AgSn₂ (Pnnm); r2SCAN meta-GGA; theoretical electronic band gap: 0.00 eV
BeZn2CdTe4 (Pm); r2SCAN meta-GGA; theoretical minimum direct energy gap: 1.919 eV
K₂InBiIBr₅ (P1); DFT (PBEsol); bulk elastic modulus: 15 GPa
Ni3Zn (Pm-3m), on the lattice of Ni3Al; PBEsol+SOC; density of states within about 0.2 eV of the Fermi energy: 1.096 states/eV per atom; maximum local spin moment: 0.419 μB; highest atom-resolved orbital moment mL in absolute value: 0.038 μB
Zr₂Ni₂Ga (Cmmm); DFT (PBEsol); polycrystalline longitudinal sound velocity: 5.095 km/s; transverse sound velocity vt of the polycrystalline aggregate: 2.604 km/s; elastic Debye temperature θD: 345.4 K
CoBi2O6 (P-31m), +0.8% uniaxial strain along [0001]; SevenNet-l3i5 (machine-learned potential); total energy per atom referenced to zero strain: 0.198 meV/atom; uniaxial stress σ (positive in tension): 0.587 GPa
TlTaF₆ (R3̄m); r2SCAN meta-GGA (remark: without LO-TO splitting); highest optical phonon frequency at Γ: 687 cm^-1
ordered Sn₀.₅Si₂.₅P₄ (Pm); r2SCAN meta-GGA (remark: doubtful: the gap is so narrow that the bands may be inverted); directionally averaged hole effective mass (harmonic mean): 0.763 m_0